Calculated properties

- tetragonal Mo8Fe (space group I4/mmm, no. 139): DFT-r2SCAN mean Bader basin volume (Mo) 15.6 Å³, mean Bader basin volume (Fe) 12.7 Å³